Computed values

Re₃Se₄Te₂ (P3̄m1, no. 164) was studied in HSE06 (remark: doubtful: it includes the strain energy of another functional's geometry), where its ΔEf equals 0.07 eV atom⁻¹.

the Cu-Pb-Bi compound CuPbBi (F4̄3m, no. 216) was studied in PET-OMat-S (machine-learned potential), where its Hill shear modulus equals 10.85 GPa, its Young's modulus (Voigt–Reuss–Hill average) equals 30.49 GPa, its elastic constant C11 equals 93.63 GPa, its elastic constant C12 equals 33.41 GPa, its elastic constant C44 equals 4.57 GPa and its isotropic Poisson ratio (VRH) equals 0.405.